orthorhombic Y3SiTe2 (Immm, #71); r2SCAN+rVV10; formation energy: -1.44 eV per atom
monoclinic ordered Hg0.4Cd0.4Zn0.2Te (C2, #5); r2SCAN+rVV10; formation energy: -0.37 eV per atom
monoclinic BiTeSe4 (P2/m, #10); rev-vdW-DF2; formation energy: -0.08 eV per atom
monoclinic V4Ni2O9 (C2/c, #15); r2SCAN+U+rVV10; formation energy: -2.15 eV per atom